crystal, system, functional, remark, quadrupole coupling C_Q of ⁷¹Ga [MHz], field-gradient asymmetry η
underdense amorphous InGaZnO4 of density 5.53 g/cm³, "Ga atom (with a share of the trapped electrons; neighbours O at 1.81, 1.91 and 1.96 Å; nearest metal In at 2.60 Å; 1.54 Å from the defect) at an O vacancy (charge 0; the missing O was bonded to 1 In and 2 Ga; nearest metals Ga at 1.5 Å, In at 1.7 Å, Ga at 2.5 Å, Zn at 3.3 Å and In at 3.4 Å)", HSE06 on r²SCAN geometries, such values missed their lab check; a learned potential made the glass, -26.6, 0.44